{"compound": "lead manganese bromide (PbMnBr4)", "space_group": "No. 10", "system": "2D sheet, number of layers: 3", "method": "HSE06+D3", "E_vac − E_CBM [eV]": 3.40}
{"compound": "Sr-Au-Ga compound Sr2Au3Ga6", "space_group": "No. 157", "system": "neutral strontium vacancy (V_Sr), 33-atom supercell, referenced to the pure elements", "method": "DFT (PBEsol)", "energy of formation [eV]": 3.16}
{"compound": "GeBi4Te7", "space_group": "P-3m1", "system": "Mo substituting for Ge, 1 in 4", "method": "HSE06 hybrid DFT", "remark": "doubtful: the moment doesn't fit the electron count, so bands are partly filled on this k-mesh", "calculated maximum gap around the Fermi energy [eV]": 0.932, "calculated occupied-unoccupied gap [eV]": 0.000, "total spin magnetic moment of the cell [Bohr magnetons]": 3, "maximum atom-resolved spin moment [Bohr magnetons]": 2.580, "experiment": "undoped GeBi4Te7 (P-3m1): band gap = 0.22 eV (0 K)"}
{"compound": "calcium zinc germanide (Ca3Zn2Ge4)", "space_group": "No. 12", "method": "r2SCAN+D3(BJ)", "DOS near EF (about ±0.2 eV) [states/eV per atom]": 0.179}
{"compound": "Ga8AsP3Sb4", "space_group": "No. 12", "method": "r2SCAN meta-GGA", "mass per unit volume [g/cm³]": 6.178, "average nearest-neighbor distance [Å]": 2.650, "a [Å]": 12.94, "unit-cell edge length b [Å]": 7.497, "c lattice constant [Å]": 7.981, "β (conventional cell) [deg]": 122.6}
{"compound": "cesium sodium vanadium iodide (Cs2NaVI6)", "space_group": "No. 164", "method": "r2SCAN meta-GGA", "a [Å]": 8.226, "c lattice constant [Å]": 7.401}
{"compound": "barium calcium sulfide (Ba2CaS3)", "space_group": "No. 164", "system": "arsenic substituting for sulfur (As_S) (next to 3 Ba and 3 Ca), substitution level 1/12", "method": "HSE06 hybrid DFT", "calculated occupied-unoccupied gap [eV]": 1.080, "total spin magnetic moment of the cell [Bohr magnetons]": 1, "maximum atom-resolved spin moment [Bohr magnetons]": 0.339}
{"compound": "YW4O12", "space_group": "I4/mmm", "system": "neutral Y interstitial, 34-atom cell, from the pure elements", "method": "PET-OMAD-S (machine-learned potential)", "energy of formation [eV]": -3.54}
{"compound": "strontium magnesium germanide (SrMgGe3)", "space_group": "No. 63", "system": "(001) facet, t_film = 8.1 Å", "method": "DFT (PBEsol)", "average nearest-neighbor distance [Å]": 2.737, "separation of the film's two opposite outermost atomic planes [Å]": 6.563, "separation of the closest pair of atoms [Å]": 2.489}
{"compound": "BaIr8P4", "space_group": "I4/m", "method": "r2SCAN meta-GGA", "calculated E_gap [eV]": 0.00}
{"compound": "Zr2Pd3NiAl2", "space_group": "P3m1", "system": "(11-20) surface, 10.5 Å film", "method": "DFT (PBEsol)", "surface energy γ [J/m²]": 1.95}
{"compound": "Mo3TiS2Se6", "space_group": "No. 156", "system": "neutral sulfur vacancy (V_S) (site 2 of 2), 48 atoms per supercell", "method": "r2SCAN+rVV10", "average displacement of first-nearest-neighbor atoms away from the defect site [Å]": -0.006, "max. displacement of host atoms [Å]": 0.072}
{"compound": "Sc-Zr-In compound ScZr4In5", "space_group": "No. 123", "system": "(110) facet, t_film = 8.8 Å", "method": "HSE03", "remark": "doubtful: it includes the strain energy of another functional's geometry", "surface energy γ [J/m²]": 1.31}
{"compound": "D019 SnTi3", "system": "(10-10) facet, t_film = 15.2 Å", "method": "HSEsol", "calculated E_gap [eV]": 0.00}
{"compound": "Ni-Al compound Ni7Al", "space_group": "No. 139", "system": "(100) facet, t_film = 3.5 Å", "method": "HSE06 hybrid DFT", "remark": "doubtful: the cells may be in different spin or electronic states, so their differences needn't come from the stated change", "total magnetic moment per atom [μ_B/atom]": 0.73}
{"compound": "zirconium vanadium nickel oxide (Zr6VNiO2)", "space_group": "No. 38", "method": "DFT (PBEsol)", "average volume per atom [A^3/atom]": 16.0}